Task: estimate the PBEsol result for Sn3S2BrCl (Cm).
Answer: formation energy per atom -0.7 eV/atom